Calculated properties

| crystal | system | method | mean length of the Zr–O bonds to the ligand's carboxyl donors [Å] | mean Zr–O(water) bond distance [Å] | number of hydrogen bonds accepted from the solute by outer-shell water molecules | H-bond count with outer waters (solute as acceptor) |
|---|---|---|---|---|---|---|
| [Zr(C₃H₂O₄)₂(H₂O)₄] dissolved in water | square antiprismatic, singlet, ligand bound by 4 carboxyl O; ligand, in any protonation state: malonate | B3LYP-D4/C-PCM with 12 explicit outer waters | 2.152 | 2.292 | 6 | 6 |